DFT results

When triclinic C$_{16}$H$_{22}$La$_{2}$O$_{14}$P$_{4}$ (#2) is calculated with r2SCAN+rVV10, the mean Bader basin volume (La) is 18.3 Å³, the mean Bader basin volume (H) is 5.0 Å³, the mean Bader basin volume (C) is 10.7 Å³, the mean Bader basin volume (P) is 3.5 Å³ and the mean Bader basin volume (O) is 17.7 Å³.
We ran r2SCAN meta-GGA on orthorhombic SrCa$_{4}$Pd (#71) and found that its mean Bader basin volume (Sr) is 37.8 Å³, its mean Bader basin volume (Ca) is 33.0 Å³ and its mean Bader basin volume (Pd) is 62.9 Å³.
We ran r2SCAN meta-GGA on LaPuZn2Sb2O2 (P4mm) and found that its mean Bader basin volume (La) is 20.3 Å³, its mean Bader basin volume (Pu) is 20.6 Å³, its mean Bader basin volume (Zn) is 15.8 Å³, its mean Bader basin volume (Sb) is 34.3 Å³ and its mean Bader basin volume (O) is 13.3 Å³.
When luzonite-type InGa3P4 (P-43m) is calculated with r2SCAN meta-GGA, the mean Bader basin volume (In) is 20.4 Å³, the mean Bader basin volume (Ga) is 15.1 Å³ and the mean Bader basin volume (P) is 26.7 Å³.